First-principles data

| formula | symmetry | case | functional | result |
|---|---|---|---|---|
| Sr3Mg2Au4Ga2 | No. 164 | - | mBEEF | N(E) within ~0.4 eV of EF 0.488 states/eV per atom |
| TiN (titanium mononitride) | - | - | WC | N(E) within ~0.4 eV of EF 0.414 states/eV per atom |
| Y2PtN2 | No. 139 | - | r2SCAN+SOC | N(E) within ~0.4 eV of EF 0.127 states/eV per atom |
| Sr2Fe3O3S2 | No. 55 | neutral O-site vacancy (6-fold site), cell size N_atoms = 40 | LDA | N(E) within ~0.4 eV of EF 0.633 states/eV per atom; spin polarisation in the vicinity of the Fermi level -50.96 %; net spin magnetisation per cell 41.2 Bohr magnetons; maximum local spin moment 3.119 Bohr magnetons |
| Cu6InSi | No. 25 | neutral H interstitial, cell size N_atoms = 32 | r2SCAN+D3(BJ)-ATM | N(E) within ~0.4 eV of EF 0.255 states/eV per atom |
| Sc2InSe | R-3m | Ge substituting for In, 1 in 7 | r²SCAN | N(E) within ~0.4 eV of EF 0.434 states/eV per atom |
| La2RhPtZn4 | No. 38 | neutral La-site vacancy (13-fold site), cell size N_atoms = 32 | HSE | N(E) within ~0.4 eV of EF 0.397 states/eV per atom |
| Hf2Pt9Ga | No. 123 | neutral Hf-site vacancy, cell size N_atoms = 24 | rMS-RPBEl | N(E) within ~0.4 eV of EF 0.612 states/eV per atom |
| Y8As3Te4S | R-3m | neutral Y vacancy (next to 2 As, 1 S and 3 Te), 32-atom cell | GGA-PBEsol | N(E) within ~0.4 eV of EF 0.340 states/eV per atom |
| Hf2AlN MAX phase | No. 194 | neutral N-on-Al antisite defect, cell size N_atoms = 32 | r2SCAN+SOC | N(E) within ~0.4 eV of EF 0.350 states/eV per atom |
| NbW7 | No. 123 | - | r²SCAN | N(E) within ~0.4 eV of EF 0.377 states/eV per atom |
| NbMo3 | No. 123 | neutral Nb-site vacancy, cell size N_atoms = 32 | GGA-PBEsol | N(E) within ~0.4 eV of EF 0.689 states/eV per atom |
| Ni5Al3 | No. 65 | - | LDA | N(E) within ~0.4 eV of EF 0.452 states/eV per atom |
| CaY2AlO | No. 123 | neutral Y-on-Al antisite defect, cell size N_atoms = 30 | r²SCAN | N(E) within ~0.4 eV of EF 0.613 states/eV per atom |
| Si5Ge3C2 | No. 8 | - | GGA-PBEsol | N(E) within ~0.4 eV of EF 0.095 states/eV per atom |
| YTi3Pd12 | P4/mmm | neutral B interstitial, 32-atom cell | GGA-PBEsol | N(E) within ~0.4 eV of EF 0.887 states/eV per atom |